Calculations on ordered ZnGa4.5Al0.5 in No. 123 with r²SCAN yield a ⟨V_Bader⟩(Zn) of 16.4 Å³, a ⟨V_Bader⟩(Ga) of 18.0 Å³ and a ⟨V_Bader⟩(Al) of 14.8 Å³.
Calculations on Ag2EuGeSe4 in No. 23 with r2SCAN+rVV10 yield a number of electrons in occupied 4d states per Ag atom of 9.8, a centroid of the occupied Ag 4d PDOS (E_VBM = 0) of -4.74 eV, a number of electrons in occupied 5d states per Eu atom of 1.3, a number of electrons in occupied 4f states per Eu atom of 7.0, a centroid of the occupied Eu 4f PDOS (E_VBM = 0) of -0.22 eV and a number of electrons in occupied 4s states per Ge atom of 1.3.